Computed values

PET-MAD-S 1.6 (machine-learned potential) predicts that a Ga_Al center (next to 3 Al, 2 Ni and 3 Pt) in PtNi3Cu2Al4 [P3m1] (1 of 16 replaced) has a substitution energy E_sub of 0.45 eV.

HSE06+D3(BJ) predicts that S substituting for Se (site 2 of 3) in Ta2PdSe6 [C2/m] (1 in 18) has a substitution energy E_sub of -0.42 eV.

vdW-DF2 predicts that C substituting for Ge (site 5 of 5) in Sn3Ge5Si4 [Cm] (1 in 15) (remark: doubtful: it includes the strain energy of another functional's geometry) has a substitution energy E_sub of 1.98 eV.

DFT-PBEsol predicts that Ir substituting for Sr in tetragonal SrHfO3 [I4/mcm] (1 in 6) has a substitution energy E_sub of 10.85 eV.

PET-OMAD-S (machine-learned potential) predicts that Pt substituting for Cu in CuH [P63mc] (1 in 18) has a substitution energy E_sub of -0.23 eV.

DFT (r2SCAN) predicts that a Bi_Pt center in lithium hexahydridoplatinate(IV) [Fm-3m] (1 of 8 replaced) has a substitution energy E_sub of 7.63 eV.

SevenNet-l3i5 (machine-learned potential) gives a Sb_P center in wurtzite indium phosphide [P63mc] (1 of 18 replaced) a substitution energy E_sub of 0.35 eV.

r²SCAN+rVV10 predicts that a Li_Cu center in Sr2Pt4CuAl3 [P-4m2] (1 of 4 replaced) (remark: doubtful: it includes the strain energy of another functional's geometry) has a substitution energy E_sub of -0.57 eV.

DFT (r2SCAN) predicts that an Au_Zn center in stannite-type Cu2ZnSiTe4 (1 of 4 replaced) has a substitution energy E_sub of 0.97 eV.

DFT-PBEsol gives Bi substituting for Se (site 2 of 3) in Cd2Zn4S3Se3 [Pmm2] (1 in 6) (remark: doubtful) a substitution energy E_sub of 2.68 eV.

PET-OMat-S (machine-learned potential) gives a Ni_Ga center (site 2 of 2) in monoclinic gallium(III) selenide (1 of 12 replaced) a substitution energy E_sub of 1.94 eV.

PET-OMat-S (machine-learned potential) gives a Tl_Cd center in α-UCdO4 (1 of 4 replaced) a substitution energy E_sub of 1.37 eV.

TM predicts that a P_Si center (site 1 of 8) in GeSi8C [R3m] (1 of 32 replaced) (remark: doubtful: it includes the strain energy of another functional's geometry) has a substitution energy E_sub of -0.52 eV.

DFT (r2SCAN) predicts that Ni substituting for Fe (site 2 of 2) in MnFe3Al4 [P4/mmm] (1 in 12) (remark: doubtful: the cells may be in different spin or electronic states, so their differences needn't come from the stated change) has a substitution energy E_sub of -0.97 eV.

PET-OMat-S (machine-learned potential) predicts that Zn substituting for Ge in Ge2N2O [Cm] (1 in 12) has a substitution energy E_sub of 3.97 eV.

mBEEF predicts that a Si_Mg center in Mg2VO4 [Fd-3m] (1 of 8 replaced) (remark: doubtful: it includes the strain energy of another functional's geometry) has a substitution energy E_sub of 0.76 eV.

DFT-PBEsol predicts that an Al_Si center in ordered Ba0.5Ca0.5CuSi [P-3m1] (1 of 8 replaced) (remark: doubtful) has a substitution energy E_sub of 0.73 eV.

DFT (r2SCAN) gives a Cd_Au center (4-fold site) in BaAu2GaAl [Cmme] (1 of 12 replaced) a substitution energy E_sub of 0.92 eV.

DFT-PBEsol predicts that a Si_Ti center in C11b Ti2Pd (1 of 18 replaced) has a substitution energy E_sub of -0.66 eV.

DFT-PBEsol gives a Ga_Si center in Sc3CuZn3Si2 [P31m] (1 of 6 replaced) a substitution energy E_sub of 0.42 eV.

SOGGA11 predicts that Au substituting for Ag (next to 12 Ag) in ZrAg5 [C2/m] (1 in 30) (remark: doubtful: it includes the strain energy of another functional's geometry) has a substitution energy E_sub of -0.14 eV.

DFT-PBEsol gives a Ta_Ge center in Ga2GeO5 [Pnnm] (1 of 4 replaced) a substitution energy E_sub of -1.55 eV.

DFT (r2SCAN) gives an In_Ru center in RuIrCo [I4mm] (1 of 9 replaced) a substitution energy E_sub of 0.30 eV.

DFT-PBEsol predicts that a Bi_Sn center (site 2 of 3) in Pb3Sn3SSe5 [P3m1] (1 of 12 replaced) (remark: doubtful) has a substitution energy E_sub of 0.52 eV.